Calculated properties

* wurtzite gallium nitride, -2% biaxial strain parallel to (0001): Tersoff (force field) strain energy per atom 12.35 meV per atom, direction-averaged in-plane stress σip (positive for tension) -8.880 GPa